Within rev-vdW-DF2, the reaction W((CH3)3CN)(N(CH3)2)2* → W((CH3)3CN)(N(CH3)2)* + N(CH3)2* on W(110) is found to have a TS W···N distance (bond cleavage) of 2.78 Å, a ν‡ (magnitude of the imaginary frequency, fixed slab) of 234 cm⁻¹, a net atomic Bader charges summed over the adsorbate in the transition state of -0.93 e and a zero-point vibrational energy correction to the forward reaction barrier of -0.05 eV.